First-principles data

rock-salt VC(100), slab: large
functional: the study of adsorption in HSE06+D4 (starting from r2SCAN's structures)
HSE06-D4 E_ad of O: 0.66 eV

U2RhGa3 intermetallic (space group No. 194)
functional: r2SCAN
mean formation energy of a set of vacancies: 1.51 eV

lead titanium oxide (PbTi2O6) (space group No. 60), (311) facet, on: cation
functional: r2SCAN
energy change upon H2O adsorption on a metal or metalloid ion: -1.49 eV
energy change upon NH3 adsorption on a metal or metalloid ion: -1.53 eV
ΔΔE_ads(H2O − NH3) at a metal/metalloid ion site: 0.03 eV

LaAgSb2 (space group P4/nmm), (112) surface
functional: r2SCAN+rVV10
surface formation energy: 0.9 J m-2

Bi2Ge3O9 (space group No. 176)
functional: r2SCAN
electronic contribution to the dielectric constant from r2SCAN: 3.73

TaPr3O4Cl6 (space group No. 176)
functional: r2SCAN+rVV10
remark: 4f levels left out
calculated bandgap: 4.2 eV

Ba3La4O9 (space group Cc)
functional: r2SCAN
B_0: 86 GPa

lanthanum yttrium copper oxide (La15YCu16O48) (space group No. 8)
functional: r2SCAN+U
modulus of rigidity: 75 GPa
Young's modulus (Y): 195 GPa

UOs2Si2 (space group I4/mmm)
functional: r2SCAN
modulus of rigidity: 101 GPa
Young's modulus (Y): 258 GPa

Ca2FeNi16 intermetallic (space group No. 160)
functional: r2SCAN
crystal density: 7.56 g/cm3
E_compound − E_competing phases: 21 meV/atom
atomisation energy per atom: 4.44 eV/atom
density of states at the Fermi level: 0.91 per eV per atom

Al2BeSiN4 (space group No. 31)
functional: HSE06
calculated smallest direct gap: 6.51 eV

La2WO6 (space group Pmn21)
functional: r2SCAN
B_0: 129 GPa

KCu2NbSe4 (space group Ama2)
functional: HSE06
calculated smallest direct gap: 2.25 eV

NiRu2Al3 intermetallic (space group No. 65), (131) facet, spin-unpolarized
functional: r2SCAN
surface formation energy: 2.4 J m-2

AlGePo (space group No. 166)
functional: HSE06
calculated smallest direct gap: 0.65 eV
calculated band gap in the presence of spin-orbit coupling: 0.36 eV

calcium magnesium platinum phosphide (CaMgPt2P2) (space group No. 26), (100) facet
functional: r2SCAN
surface formation energy: 1.1 J m-2

Tc2FeRh intermetallic (space group No. 119)
functional: the study of a magnetic slab (r2SCAN)
surface moment enhancement Δm of the element with the largest magnetic moment: 0.18 μ_B

Ca3La2Ag3BiF18 (space group P3)
functional: PBE0
calculated bandgap: 6.3 eV

chalcopyrite SnMgAs2(110) (space group No. 122), against: GaAs
functional: band alignment in G0W0 (on r2SCAN's bands)
lower of the electron and hole barriers from GaAs (G0W0): -0.32 eV

Al8Sb7N (space group No. 216)
functional: PBEsol
atomic volume: 26 Å³ per atom

LaCu3 intermetallic (space group No. 63)
functional: r2SCAN
crystal density: 7.73 g/cm3
E_compound − E_competing phases: 24 meV/atom
atomisation energy per atom: 4.04 eV/atom
density of states at the Fermi level: 0.51 per eV per atom

Hf4O (space group Cmce), (131) surface
functional: r2SCAN+rVV10
surface formation energy: 2.5 J m-2

CsCOF3 (space group P21/c)
functional: r2SCAN+rVV10
single-particle level of the hole polaron measured from the VBM: 3.62 eV
hole self-trapping energy: 1.77 eV
self-trapped hole (STH) migration energy: 0.654 eV

YRu2SiC (space group Cmcm), (111) surface
functional: r2SCAN+rVV10
surface formation energy: 2.4 J m-2